When a vacancy of Sc next to interstitial H in cubic Sc2O3 (space group Ia-3) (charge -2, C1 symmetry) is calculated with HSE06 at r2SCAN's lattice, the d(H–O) at the defect is 0.979 angstrom and the H···A distance (A = nearest acceptor faced by the defect H, here O) is 1.947 angstrom.

When a vacant titanium site neighboring the hydrogen interstitial (Va_Ti–H_i) in antiferrodistortive SrTiO3 (charge state -3, C1 symmetry, close to Cs) is calculated with HSE06 at r2SCAN's lattice (remark: the perfect host has unstable modes in r2SCAN), the d(H–O) at the defect is 0.968 angstrom and the H···A distance (A = nearest acceptor faced by the defect H, here O) is 2.174 angstrom.